4H-SiC (P63mc), Be on Si's site next to Be on Si's site, 4H polytype, charge -1, spin 1/2, on the hexagonal site of Si and the hexagonal site of Si, about C1 symmetry, nucleus: C with 1 Be at 1.80 Å and 3 Si at 1.84 to 1.86 Å, 3.21 Å from the atom with the most spin by HSE06 -> principal ¹³C hyperfine value (smallest in size) 7.59 MHz, principal ¹³C hyperfine value (middle in size) 8.14 MHz, principal ¹³C hyperfine value (largest in size) 27.9 MHz, core-polarization part of the isotropic ¹³C hyperfine coupling -7.28 MHz
diamond (C), Ir at a substitutional site (IrC), charge 0, spin 1/2, about C3v symmetry, nucleus: C with 3 C at 1.49 to 1.52 Å and 1 Ir at 1.84 Å, 1.84 Å from the atom with the most spin, mean of 3 alike by HSE06 -> principal ¹³C hyperfine value (smallest in size) -3.69 MHz, principal ¹³C hyperfine value (middle in size) -4.78 MHz, principal ¹³C hyperfine value (largest in size) 5.29 MHz, core-polarization part of the isotropic ¹³C hyperfine coupling -2.69 MHz